Computed values

1. orthorhombic FrY$_{2}$F$_{7}$ [Cmmm, #65]: DFT (r2SCAN) computed max. energy gap near E$_{F}$ 7.274 eV, computed electronic gap between occupied and empty levels 7.274 eV
2. Sn3Ge6Si [Cm], Al substituting for Sn (site 1 of 3), 1 in 9: hybrid DFT (HSE06) ΔE$_{sub}$ 0.23 eV